DFT results

Br-loss channel forming MoBr(CO)⁻ in DEA to gaseous MoBr2(CO); ωB97M-V//ωB97X-D3(BJ) (remark: not checked against measurements); reaction threshold energy from thermochemistry at 0 K: 1.56 eV
layered hexagonal Al0.83Sc0.17N alloyed with Gd (8.33% of the cation sublattice), flat layers imposed, cell and ions relaxed to zero stress, single Al36Sc8Gd4N48 SQS cell; r2SCAN+rVV10; cell volume normalized per cation site: 21.97 Å3; ratio of the c to the a lattice parameter: 1.268
amorphous SiO2 sandwiched between TiN(001) electrodes with 1.7 additional O atoms/nm², O atom (bonded to 2 Si at 1.64 to 1.67 Å with an angle of 94°; 4.2 Å into the amorphous SiO2 from the electrode's outer plane) in a stack; r2SCAN ΔSCF (remark: atoms' shifts narrowly missed their lab check; one small model of the interface; the oxide's binding energies are probably too high); O 1s BE (vs. EF, calibrated to one measured line): 532.52 eV
Sn at the Σ9 (221)[1-10] symmetric tilt grain boundary in bcc Mo, one solute atom per 0.89 nm²; RPBE (remark: only its sign in r2SCAN was checked against measurements); Rice-Wang change in work of separation per solute atom, solute at its most stable site on either fracture surface (negative if embrittling): -1.60 eV
AsH3/Ge(100)-(2×1)-H (one H bonded to each dimer atom), undissociated, 0.78 molecules/nm²; RPBE-D3//r2SCAN+rVV10 (remark: not checked against measurements); ΔE_ads (negative means binding): -0.22 eV
YAl [Cmcm, no. 63], Y randomly substituted for Al, concentration 12% on the aluminum sublattice, 6.2 per 100 sites overall, frozen ions, orientationally averaged; r2SCAN + Kubo-Greenwood on PBEsol geometries (remark: not checked against measurements; even the perfect host changes shape in PBEsol, so it may not keep this structure; a cell changed shape, which a film might not allow); electrical resistivity in the T → 0 limit: 164 uOhm cm; residual electrical resistivity normalized by defect concentration: 26 μΩ cm per % of sites
atomic O adlayer on Al/Co-terminated CoAl(110), slab cell with a surface area of 0.91 nm²; optB88-vdW//rev-vdW-DF2 (remark: not checked against measurements; the surface itself rearranges; the program warned about an electronic state); mean energy of formation per adsorbate from O2(g) at 13.2 per nm²: -3.42 eV
gas-phase reaction Lu(OMe)3 → LuH(OMe)2 + HCHO; transition-state theory on ωB97M-V//PBE0-D3(BJ) (remark: not checked against measurements; the saddle lies below the separated products); log10 of the HPL rate constant k∞ in s⁻¹ at 200 °C: -9.7; log10 of the HPL rate constant k∞ in s⁻¹ at 300 °C: -4.8; log10 of the HPL rate constant k∞ in s⁻¹ at 400 °C: -1.4
2×1-reconstructed Si(100) slab with both atoms of every dimer singly F-terminated, Co atom (in C7H5CoO2; bonded to 7 C) of reacted CoCp(CO)2 (inserted into a surface Si-Si bond), adsorbed at a surface density of 0.85 × 10¹⁴ per cm²; r2SCAN ΔSCF on r2SCAN+rVV10 geometries (remark: not checked against measurements; other products may be lower; less sure for a transition metal in a compound); core-level Co 2p3/2 binding-energy shift (relative to Co bonded to 7 C in gaseous CoCp(CO)2): -0.53 eV; initial-state part of the Co 2p3/2 shift (relative to Co bonded to 7 C in gaseous CoCp(CO)2): 1.42 eV; final-state (screening) part of the Co 2p3/2 shift (relative to Co bonded to 7 C in gaseous CoCp(CO)2): -1.95 eV
gas-phase ion-pair formation e⁻ + TiCl4(OMe2) → TiCl3(OMe2)⁺ + Cl⁻ + e⁻; B2GP-PLYP-D3(BJ)//ωB97X-D3(BJ) (remark: not checked against measurements); reaction threshold energy from thermochemistry at 0 K: 6.72 eV
amorphous In-Ga-Zn oxide (In:Ga:Zn = 1:2:1), O atom (bonded to 1 In and 2 Ga; to 2 In and 1 Ga without the defect; 1.84 Å from the defect) at an O vacancy holding one H (charge -1; as H on metal; the missing O was bonded to 1 In, 1 Ga and 1 Zn; nearest metals In at 2.0 Å, Zn at 2.1 Å, Ga at 2.6 Å, Ga at 3.2 Å and Zn at 3.5 Å); HSE06 on r2SCAN geometries (remark: such values missed their lab check; a learned potential made the glass; metals trap two of the electrons, and in HSE06 such forms are almost never as stable as charge +1; includes a lasting rearrangement of the glass); ¹⁷O QCC (C_Q): 3.02 MHz
reaction Hacac* → acac* + H* on Sc/Si-terminated ScSi(010) (axes c < a < b), Hacac: acetylacetone (enol), acac: acetylacetonate; rev-vdW-DF2 (remark: the program warned about an electronic state); breaking O-H bond distance at the TS: 1.41 angstrom; abs(ν_imag) at the TS, rigid slab: 1034 cm-1; q_ads(TS), net Bader charge: -1.83 e; zero-point energy correction to the forward activation energy: -0.16 eV
hydroxylated wurtzite ZnO(0001), with 5.6 bridging OH per nm², etch step *Zn + *OH + HF(g) → *Zn-F + H2O(g) (HF turning OH into H2O), 1.08 nm² slab cell; RPBE//r2SCAN+rVV10 (remark: not checked against measurements; a higher saddle may lie on the way; the polar slab has an unscreened field; the saddle covers only a later part of the step); energy barrier from the start of the reaction path: 0.25 eV; transition-state energy relative to the separated reactants: -0.82 eV; effective barrier including desorption, defined as the largest rise from any state to a later state: 0.62 eV
an adlayer of atomic Cl on Cu(111), 0.9 nm² cell; rev-vdW-DF2; Φ at 8.9 adsorbates per nm²: 5.99 eV; mean atoms-in-molecules (Bader) net charge per adsorbate at 8.9 per square nanometre: -0.45 e; Φ at 10.0 adsorbates per nm²: 6.27 eV; mean atoms-in-molecules (Bader) net charge per adsorbate at 10.0 per square nanometre: -0.44 e; Φ at 12.2 adsorbates per nm²: 6.92 eV; mean atoms-in-molecules (Bader) net charge per adsorbate at 12.2 per square nanometre: -0.37 e
monoclinic gallium oxide, Fe_Ga, charge 0, spin 5/2, on the Ga site with 6 O at a mean 2.00 Å, about Cs symmetry, nucleus: O with 2 Ga at 1.83 Å and 1 Fe at 1.96 Å, 1.96 Å from the atom with the most spin; hybrid DFT (HSE06); ¹⁷O HFC principal value Aii (lowest in magnitude): -12.5 MHz; oxygen-17 hyperfine interaction tensor eigenvalue with the middle absolute value: -15.2 MHz; ¹⁷O principal hyperfine coupling constant (largest in magnitude): -19.7 MHz; core spin-polarisation contribution to A_iso(¹⁷O): 2.65 MHz
aluminum antimonide (AlSb) [F-43m, no. 216], non-dissociated 60° dislocation, Burgers vector 1/2⟨110⟩, line along ⟨110⟩, glide plane (111), core structure: glide set, with a 5/7 ring and a single period, dipole array with cores 21 Å apart; dielectric-dependent r2SCAN hybrid on r2SCAN geometries (remark: not checked against measurements); average dislocation energy per unit length for the aluminum and antimony cores, core and elastic terms included: 0.844 eV/Å
Hf0.5Zr0.5O2 (polar orthorhombic, No. 29) doped with In and Ta on 3.12% and 3.12% of the cation sites respectively, cell and ions relaxed to zero stress, single Hf15Zr15InTaO64 SQS cell, single-domain state, 1 along the long axis, 3 along P measured from the fluorite phase; DFT-PBEsol (remark: not checked against measurements); elastic tensor component C11: 368 GPa; elastic tensor component C22: 383 GPa; elastic tensor component C33: 372 GPa; elastic tensor component C23: 128 GPa; elastic tensor component C13: 112 GPa; elastic tensor component C12: 146 GPa
α-quartz SiO2(0001) with a geminal silanol density of 9.7 nm⁻², etch step (*O)2SiF2 + CHF3(g) → (*O)SiF3 + *OCHF2 (CHF3 breaking the Si-O back bond), A_cell = 1.44 nm²; r2SCAN+rVV10 (remark: not checked against measurements); adsorption energy E_ads before reaction (negative = exothermic): -0.36 eV; reaction energy ΔEr (product relative to isolated reactants): 1.30 eV; ΔEr for the best of the sites examined (separated reactants to product): 0.67 eV
ordered Hf0.5Zr0.5O2 [Pc, no. 7], Al_Zr, polar orthorhombic phase, Hf and Zr in alternate (001) planes, charge 0, spin 1/2, about C1 symmetry, nucleus: O with 1 Al at 1.99 Å, 1 Zr at 2.04 Å and 1 Hf at 2.15 Å, 2.45 Å from the atom with the most spin; hybrid DFT (HSE06) (remark: a lower, rearranged state exists); isotropic ¹⁷O HFCC: -21.5 MHz; ¹⁷O axial hyperfine parameter b with A∥ = a + 2b: -18.0 MHz; ¹⁷O nuclear quadrupole coupling e²Qq/h: -1.44 MHz; quadrupolar asymmetry parameter ηQ: 0.62; net unpaired spin inside the atomic Voronoi polyhedron: 0.104 electrons; spin-up minus spin-down s occupation in the atom's PAW sphere: 0.003 electrons
4H-silicon carbide, Mg_Si, 4H polytype, charge -1, spin 1/2, on the quasi-cubic site of Si, about Cs symmetry, nucleus: Mg with 4 C at 2.06 to 2.18 Å, part of the defect, 2.18 Å from the atom with the most spin; PBEsol on HSE06 geometries (remark: a mean over unlike nuclei or directions); magnesium-25 quadrupole coupling constant eQV_zz/h: 11.8 MHz; net unpaired spin inside the atomic Voronoi polyhedron: 0.044 electrons
AlCl dissociation step on Al-terminated RuAl(100) (AlCl(a) → Al(a) + Cl(a)); harmonic transition-state theory on r2SCAN+rVV10//rev-vdW-DF2 (remark: the same calculation in rev-vdW-DF2 missed its lab check on barriers); log10(kf/s⁻¹) at 200 °C: 9.1; log10(kf/s⁻¹) at 300 °C: 9.7; log10(kf/s⁻¹) at 400 °C: 10.1; log10 of the reverse reaction rate per site in s⁻¹ at unit coverages and 300 °C: 9.0; log10 γ at 300 °C, γ = reaction probability per gas-surface collision: 0.0
B2 CuZn, r2SCAN lattice parameters and atomic positions; hybrid DFT (HSE06); average carrier speed at the Fermi level: 16.6 ×10⁵ m/s
gaseous SiBr3I, 10 Pa diluted in 100 Pa N2; unimolecular rate theory on ωB97M(2)//PBE0-D3(BJ) (remark: the same calculation in ωB97M-V missed its lab check on main-group rates); log10 of the upper limit to the total single-step unimolecular decomposition rate in s⁻¹ at 100 °C: -24.1; log10 of the upper limit to the total single-step unimolecular decomposition rate in s⁻¹ at 200 °C: -15.9; log10 of the upper limit to the total single-step unimolecular decomposition rate in s⁻¹ at 300 °C: -10.8; log10 of the upper limit to the total single-step unimolecular decomposition rate in s⁻¹ at 400 °C: -7.3; T(k_tot,upper = 0.01 s⁻¹) for one-step unimolecular decomposition: 660 °C
non-crystalline Si3N4 with 4.3 surface NH2 and 4.3 surface NH per square nanometer, reaction [C4H8O]* + Ru(chd)(CO)3 → [C4H8O]Ru(chd)(CO)2* + CO (Ru(chd)(CO)3 = tricarbonyl(1,3-cyclohexadiene)ruthenium) at a full inhibitor layer of butanal (bound by butanal → C4H8O*; 0.9 per nm²), A = 1.16 nm², P = 10 Pa; transition-state theory on rev-vdW-DF2//r2SCAN+rVV10 (remark: not checked against measurements; a structure isn't fully relaxed; from a constrained structure, not a true saddle; its edge-sharing tetrahedra may be unusually reactive; one patch of a glass that a learned potential made; the slab has a lower form; with estimated vibrations); decadic logarithm of the rate coefficient in s⁻¹ for reaction out of the adsorbed state at 250 °C: -25.0